DFT results

tetragonal zirconium selenide (ZrSe₂) (space group I4/m) | r²SCAN+rVV10 (remark: elastically unstable) | C11 37.5 GPa | C12 44.3 GPa | C13 22.7 GPa | C33 99.1 GPa | C44 24.6 GPa | C66 5.7 GPa
rhombohedral francium cadmium nickel fluoride (Fr₄CdNi₃F₁₂) (space group R-3m) | r²SCAN+U | formation energy per atom -2.62 eV per atom
tetragonal EuBaI₂F₂ (space group P4mm) | hybrid DFT (HSE06) | calculated smallest valence-to-conduction band separation at the same k-point 3.39 eV | calculated band gap with SOC 3.08 eV
Ac2GeTe (space group R-3m) | r²SCAN+rVV10 | absorptance averaged over the solar spectrum in the opaque limit 66 % | luminous transmittance T_lum for a 10 nm thin film 54 % | width of the hyperbolic region 0.00 eV | average interband ε₂ between 800 and 2500 nm 10
monoclinic lithium rhodium neptunium sulfide (Li₃Rh₂NpS₆) (space group C2/m) | DFT (r2SCAN) | minimum Rh–S interatomic distance 2.42 Å | minimum Li–S interatomic distance 2.46 Å | minimum Np–S interatomic distance 2.71 Å
rhombohedral intermetallic PdPt₂Cu (space group R-3m) | DFT (r2SCAN) | plasma frequency 6.74 eV | root-mean-square Fermi velocity 5.20 ×10⁵ m/s | λ × ρ0 6.54 ×10⁻¹⁶ Ω m² | minimum unscreened plasma frequency 4.62 eV | largest principal plasma frequency 7.58 eV | ρ0λ along the best axis 5.33 ×10⁻¹⁶ Ω m²
monoclinic intermetallic Au₅In₄ (space group C2/m) | DFT (r2SCAN) | Fermi-level DOS projected onto Au 5d orbitals (per eV per Au atom) 0.072 | Fermi-level DOS projected onto In 5s orbitals (per eV per In atom) 0.11 | Fermi-level DOS projected onto In 5p orbitals (per eV per In atom) 0.26
Ag5Bi2O6 (space group P-31m) | DFT (r2SCAN) | atomic volume 15.9 Å3/atom
trigonal intermetallic Ba₂SrAu₃ (space group P-3m1) | DFT (r2SCAN) | spectral reflectance R(λ) at 450 nm 14 % | spectral reflectance R(λ) at 550 nm 43 % | spectral reflectance R(λ) at 633 nm 48 % | spectral reflectance R(λ) at 650 nm 48 %
tetragonal Nb₅B₂As (space group I4/mcm) | DFT (r2SCAN) | plasma frequency 3.12 eV | root-mean-square Fermi velocity 4.54 ×10⁵ m/s | λ × ρ0 25.3 ×10⁻¹⁶ Ω m² | minimum unscreened plasma frequency 3.11 eV | largest principal plasma frequency 3.12 eV | ρ0λ along the best axis 25.0 ×10⁻¹⁶ Ω m²
MnFeNb4O12 (space group P21) | r²SCAN+U | K0 152 GPa
orthorhombic intermetallic IrAl₃ (space group Cmcm) | DFT (r2SCAN) | free-carrier plasma energy without interband screening 3.97 eV | minimum Drude plasma frequency over polarization directions 2.86 eV | position of the lowest plasmon resonance 19.75 eV | absorptance averaged over the solar spectrum in the opaque limit 49 % | luminous transmittance T_lum for a 10 nm thin film 19 % | width of the hyperbolic region 0.00 eV